First-principles data

Within RPBE on r2SCAN geometries, Re solute in ScAl intermetallic [Pm3̄m] (element-rich limits at μ_i = μ_i(pure element) or where a vacancy formation energy reaches zero, other compounds neglected) (remark: the same calculation in r2SCAN missed its lab check; this route is in doubt) is found to have an equilibrium activation energy for diffusion by the Sc vacancy mechanism, relative to its most stable site (Sc-rich limit) of 4.71 eV and an activation energy for Sc-vacancy-mediated diffusion at equilibrium under Al-rich conditions, referenced to the most stable site of 2.11 eV.